Computed values

| formula | case | functional | remark | result |
|---|---|---|---|---|
| bare Ir(111) surface | Cl atom (in ClMoO2; bonded to Mo) of the adsorbed product of the step MoO2Cl2 → MoO2Cl* + Cl*, coverage 0.98 per nm² | RPBE ΔSCF on r2SCAN+rVV10 geometries | not checked against measurements; the product may have lower forms | Cl 2p3/2 XPS chemical shift referenced to Cl bonded to Mo in the free MoO2Cl2 molecule after addition of the adsorbate-free surface's work function -2.58 eV |
| Si(100)-(2×1), with one NH2 and one H on each dimer, and every NH2 on the same side of the row | Cl atom (in Cl3Hf; bonded to Hf; one of 3 alike) of the adsorbed product of the step N-H* + HfCl4 → N-HfCl3* + HCl, coverage 0.85 per nm² | r2SCAN ΔSCF on r2SCAN+rVV10 geometries | not checked against measurements; the product may have lower forms | Cl 2p3/2 core-level shift with respect to Hf-bound Cl in gaseous HfCl4 -3.54 eV; initial-state term of ΔEB(Cl 2p3/2) relative to Cl attached to Hf in HfCl4 gas -1.89 eV; Cl 2p3/2 final-state shift (screening part only) vs. Hf-bonded Cl in HfCl4(g) -1.65 eV |
| clean NiSi(010) (Pnma setting, b the shortest axis) | Cl atom (in AlCl2; bonded to Al, and to Ni of the surface) of reacted AlMeCl2 (split into AlCl2 (on Ni and Si) and CH3 (on Si)), coverage 0.89 per nm² | RPBE ΔSCF on r2SCAN+rVV10 geometries | not checked against measurements; the thin slab distorts; the surface is metastable, as it has a lower form; other products may be lower | core-level Cl 2p3/2 binding-energy shift (relative to Cl bonded to Al in gaseous AlMeCl2, after adding the adsorbate-free surface's work function) -2.72 eV |
| amorphous Al2O3 surface at a coverage of 7.2 F atoms per nm² | Cl atom (bonded to Zr, and to Al of the surface) of intact adsorbed ZrCl4, coverage 0.90 per nm² | HSE06 ΔSCF on r2SCAN+rVV10 geometries | not checked against measurements; one small patch, and a learned potential made the glass; the surface is metastable, as it has a lower form; a bond of the surface opens | Cl 2p3/2 core-level shift with respect to Zr-bound Cl in gaseous ZrCl4 -0.41 eV |
| hydroxylated m-HfO2(-111) slab with 2.3 singly coordinated and 2.3 bridge-bonded OH groups per nm² of surface | Cl atom (in Cl2HHfO; bonded to Hf) of the adsorbed product of the step O-HfCl3* + H2O → O-HfCl2(OH)* + HCl (earlier: HfCl4 binds at O-H and loses Cl as HCl), coverage 0.76 per nm² | r2SCAN ΔSCF on r2SCAN+rVV10 geometries | not checked against measurements; the product may have lower forms | Cl 2p3/2 core-level shift with respect to Hf-bound Cl in gaseous HfCl4 -2.24 eV; initial-state term of ΔEB(Cl 2p3/2) relative to Cl attached to Hf in HfCl4 gas -1.34 eV; Cl 2p3/2 final-state shift (screening part only) vs. Hf-bonded Cl in HfCl4(g) -0.90 eV |
| bare Cu(111) | Cl atom (bonded to Al) of intact adsorbed AlCl, coverage 1.14 per nm² | r2SCAN ΔSCF on r2SCAN+rVV10 geometries | not checked against measurements | core-level Cl 2p3/2 binding-energy shift (relative to Cl bonded to Al in gaseous aluminium monochloride, after adding the adsorbate-free surface's work function) -1.53 eV; initial-state part of the Cl 2p3/2 shift (relative to Cl bonded to Al in gaseous aluminium monochloride, after adding the adsorbate-free surface's work function) 0.49 eV; final-state (screening) part of the Cl 2p3/2 shift (relative to Cl bonded to Al in gaseous aluminium monochloride, after adding the adsorbate-free surface's work function) -2.02 eV |
| α-cristobalite SiO2(101) with 4.9 Q³ silanols/nm² | Cl atom (in Cl2H2NSi; bonded to Si; one of 2 alike) of the adsorbed product of the step O-SiCl3* + NH3 → O-SiCl2(NH2)* + HCl (earlier: SiCl4 binds at O-H and loses Cl as HCl), coverage 0.61 per nm² | HSE06 ΔSCF on r2SCAN+rVV10 geometries | not checked against measurements; the product may have lower forms | Cl 2p3/2 core-level shift with respect to Si-bound Cl in gaseous SiCl4 -0.86 eV |
| bare Mo(110) surface | Cl atom (bonded to 3 Mo of the surface; one of 3 alike) of reacted MoOCl4 (split into ClMoO (on Mo) and 3 × Cl (on Mo)), coverage 0.89 per nm² | RPBE ΔSCF on r2SCAN+rVV10 geometries | not checked against measurements; other products may be lower | Cl 2p3/2 XPS chemical shift referenced to Cl bonded to Mo in the free MoOCl4 molecule after addition of the adsorbate-free surface's work function -1.89 eV |